First-principles data

According to r2SCAN+rVV10, MoCl5 adsorbed on F-terminated Si(100)-(2×1) with one F per dimer atom (0.85 intact molecules per nm²) (remark: at best metastable, as a reacted form is lower in r2SCAN+rVV10) has a shortest bond from adsorbate Mo to surface F of 2.38 Å and a largest Δd(Mo-Cl) on adsorption of 0.110 Å.